r2SCAN run on Ir2WGa (P4/mmm) finished: formation enthalpy = -0.40 eV atom⁻¹
r2SCAN run on BaAuZn (C2/m) finished: formation enthalpy = -0.55 eV atom⁻¹